[optB88-vdW] hafnium disulfide (HfS2) (No. 164), 1T polytype, in shear on (0001) along [-1100], other stresses relaxed (remark: the indices depend on the axes' setting, which may be turned 180° about c from the usual one): true shear stress τ at γ = 1.4% = 0.14 GPa, true shear stress τ at γ = 3.5% = 0.36 GPa, true shear stress τ at γ = 7% = 0.67 GPa, true shear stress τ at γ = 10.5% = 0.84 GPa, true shear stress τ at γ = 12.2% = 0.86 GPa, true shear stress τ at γ = 14% = 0.85 GPa
[PBEsol] zirconium carbide (ZrC) (No. 225), in shear on (111) along [11-2], other stresses relaxed (remark: past the first instability in r2SCAN): true shear stress τ at γ = 17.5% = 30.7 GPa, true shear stress τ at γ = 21% = 35.8 GPa, true shear stress τ at γ = 24.5% = 40.0 GPa, true shear stress τ at γ = 28% = 43.7 GPa, true shear stress τ at γ = 31.5% = 46.6 GPa, true shear stress τ at γ = 35% = 48.8 GPa
[PBEsol] cobalt disilicide (CoSi2) (No. 225), fluorite-type structure, in shear on (110) along [1-10], other stresses relaxed (remark: past the first instability in r2SCAN): true shear stress τ at γ = 21% = 11.5 GPa, true shear stress τ at γ = 24.5% = 13.6 GPa, true shear stress τ at γ = 28% = 15.8 GPa, true shear stress τ at γ = 31.5% = 18.6 GPa, true shear stress τ at γ = 35% = 21.4 GPa, true shear stress τ at γ = 38.5% = 24.1 GPa
[PBEsol] boron phosphide (BP) (No. 216), in shear on (111) along [-1-12], other stresses relaxed: true shear stress τ at γ = 1.4% = 2.10 GPa, true shear stress τ at γ = 3.5% = 5.34 GPa, true shear stress τ at γ = 7% = 11.0 GPa, true shear stress τ at γ = 10.5% = 16.8 GPa, true shear stress τ at γ = 14% = 22.7 GPa, true shear stress τ at γ = 17.5% = 27.9 GPa